Computed values

a-InGaZnO₄ (cooling rate 3 K/ps), Ga atom (bonded to 4 O; 2.63 Å from the defect) at an O vacancy holding one H (charge +1; as H on metal; the missing O was bonded to 2 Ga and 2 Zn; nearest metals Zn at 1.6 Å, Zn at 2.2 Å, Ga at 2.3 Å, Ga at 2.6 Å and Ga at 3.5 Å); r²SCAN (remark: such values missed their lab check; a learned potential made the glass); ⁷¹Ga quadrupole coupling constant (C_Q) -20.8 MHz; quadrupolar asymmetry parameter η_Q 0.22
a-Ta₂O₅ with an OH site density of 4.7 sites/nm², reaction MoOF4 → MoOF3* + F*, 1.27 nm² cell, gas at 10 Pa; transition-state theory on HSE06-D3(BJ)//r2SCAN+rVV10 (remark: r2SCAN+rVV10 missed its lab check on sticking probabilities; includes a surface proton's move; one patch of a glass that a learned potential made; the slab has a lower form; with estimated vibrations); log10 k_fwd (k_fwd in s⁻¹, adsorbed reactant) at 250 °C 5.0
amorphous In-Ga-Zn oxide (In:Ga:Zn = 1:1:4), Zn atom (bonded to 4 O; 3.88 Å from the defect) at an O vacancy holding one H (charge +1; as H on metal; the missing O was bonded to 1 In and 3 Zn; nearest metals Zn at 1.9 Å, Zn at 1.9 Å, Zn at 1.9 Å, In at 2.4 Å and Zn at 3.4 Å); r²SCAN (remark: not checked against measurements; a learned potential made the glass; without the cell's charged background, about 0.2 eV higher per unit of positive charge; with the core hole its sign may differ); initial-state Zn 1s core-level binding energy shift relative to the Zn average in the defect-free film 0.18 eV; Zn 1s binding energy shift without final-state effects, relative to the same atom in the absence of the defect 0.15 eV
zinc-blende SiGe [F-43m], B on Ge's site next to a vacancy of Si, an ordered alloy, charge -1, spin 1, about C3v symmetry, nucleus: Si with 4 Ge at 2.40 to 2.41 Å, 6.17 Å from the atom with the most spin, mean of 3 alike; HSE (remark: the ground state is unsure; the isotropic part lacks core polarization); ²⁹Si principal hyperfine coupling constant (smallest in magnitude) -4.04 MHz; median-magnitude eigenvalue of A(²⁹Si) -4.25 MHz; ²⁹Si A-tensor eigenvalue of greatest magnitude -6.23 MHz
pristine AlN(101̄0), N atom (bonded to 2 C, and to Al of the surface) of intact adsorbed pyridine, coverage 1.08 per nm²; r2SCAN ΔSCF on r2SCAN+rVV10 geometries (remark: not checked against measurements; less sure, as electrons probably drifted into a level that the hole pulls down); core-level N 1s binding-energy shift (relative to N bonded to 2 C in gaseous pyridine) 0.85 eV; final-state (screening) part of the N 1s shift (relative to N bonded to 2 C in gaseous pyridine) -1.64 eV
the reaction HCHO* → HCO* + H* on Ir(111) precovered with 3.9 CH per nm², 1.03 nm² cell; optB88-vdW//rev-vdW-DF2 (remark: the same calculation in rev-vdW-DF2 missed its lab check on clean surfaces' barriers; any barrier to entering the layer is left out; the saddle is mainly another motion than the bond's breaking); transition-state energy referenced to the vapor-phase reactant -0.66 eV
Cl substituting for Al at the (112)[1-10] symmetric tilt grain boundary in θ-CuAl2, 1.21 solute atoms per nm²; GGA-PBEsol (remark: not checked against measurements; may include another fault beside the boundary; a lower structure may exist); energy of segregation from the same kind of site in bulk CuAl₂ to the most stable site (negative if bound) -0.90 eV
amorphous In-Ga-Zn-O (In:Ga:Zn = 3:2:1), O atom (neighbours Zn at 1.96 Å (which has 4 O), In at 1.99 Å (4 O), In at 2.07 Å (5 O)), defect-free, quenched sample 2; LAK ΔSCF on r2SCAN geometries (remark: not checked against measurements; a learned potential made the glass); ΔE_B(O 1s) with respect to the pristine-film O average 0.06 eV
rearranged form of α-cristobalite SiO2(101) with NH2, after replacing 4.9 NH2 per nm² by Cl, reaction NH2(surface) + 1/2 Cl2(g) → Cl(surface) + 1/2 N2(g) + H2(g), 1.63 nm² cell; HSE06//r2SCAN+rVV10 (remark: not checked against measurements; the surface is metastable, as it has a lower form); cumulative average reaction energy up to this coverage, starting from zero -0.13 eV
a-Al₂O₃ with an OH site density of 7.2 sites/nm², reaction [C4H12NSi]* + Mo(cht)(CO)3 → [C4H12NSi]Mo(cht)(CO)2* + CO (Mo(cht)(CO)3 = tricarbonyl(cycloheptatriene)molybdenum) at a full inhibitor layer of bis(dimethylamino)dimethylsilane (bound by SiMe2(NMe2)2 + H* → SiC4H12N* + C2H7N; 1.8 per nm²), 1.11 nm² cell, gas at 10 Pa; transition-state theory on HSE06-D3(BJ)//r2SCAN+rVV10 (remark: not checked against measurements; a spectator ligand has slipped on or left its metal; an unconfirmed saddle; one patch of a glass that a learned potential made; the slab has a lower form; with estimated vibrations); log10 of the net rate per site in s⁻¹ at 150 °C, ignoring competing reactions -16.2; log10 of the net rate per site in s⁻¹ at 250 °C, ignoring competing reactions -13.5; log10 of the net rate per site in s⁻¹ at 350 °C, ignoring competing reactions -11.7
gas-phase dissociative ionization e⁻ + CoCl2(PMe3) → CoCl(PMe3) + Cl⁺ + 2 e⁻; r2SCAN-D4//ωB97X-D3(BJ) (remark: not checked against measurements); thermochemical threshold at 0 K 16.62 eV
aluminium phosphide [No. 216], P vacancy at the intrinsic (111) stacking fault, charge +1, relative to its site in the bulk on the polar fault's lower-energy side; r2SCAN (VASP) (remark: not checked against measurements; uncertain by about 0.005 eV from the potential step across the fault); site energy at 0.4 Å from the fault center toward the anion face (hexagonal stacking) 0.024 eV; segregation energy in a hexagonally stacked layer 2.8 Å from the fault centre towards the cation face 0.026 eV; site energy at 3.6 Å from the fault center toward the anion face (cubic stacking) 0.051 eV; site energy at 5.9 Å from the fault center toward the cation face (cubic stacking) 0.014 eV; site energy at 9.9 Å from the fault center toward the anion face (cubic stacking) 0.068 eV
HZO [No. 7], vacancy–hydrogen defect pair (V_O–Hᵢ), polar orthorhombic phase, Hf and Zr in alternate (001) planes, charge +1, at a 3-fold site of O, C1 symmetry, local vibrational mode: the highest of 3; HSE06 at r2SCAN's lattice (remark: the H fills the vacancy; the structure may be metastable in r2SCAN); ω_harm 1292 cm^-1
dissociative (e,2e) reaction of gas-phase NBr yielding N⁺ and atomic Br; PBE0-D3(BJ)//ωB97X-D3(BJ) (remark: not checked against measurements); thermochemical threshold at 0 K 17.06 eV
(110) silicon with HfO₂ over an interlayer of SiO₂, O atom (bonded to 1 H at 0.97 Å and 2 Hf at 2.08 to 2.10 Å; bonded to the added H; 1.6 Å into the amorphous HfO2 from the SiO2/HfO2 interface nearest the channel's lower face) at interstitial H (charge +1; 1.0 Å into the amorphous HfO2 from the SiO2/HfO2 interface nearest the channel's lower face) in a stack; r2SCAN ΔSCF on HSE06 geometries (remark: atoms' shifts narrowly missed their lab check; one small model of the interface; includes this model's interface dipole); O 1s binding energy shift with respect to the average peak position within the amorphous SiO₂ on top of the channel without the defect 0.49 eV
pair of neutral Rb and Mo atoms in vacuum, lowest electronic state found, relative to the separate atoms; scalar-relativistic PBE0 (remark: not checked against measurements; the basis may hold a barely bound electron too tightly); E_int at R = 0.35 Å 6431.0 eV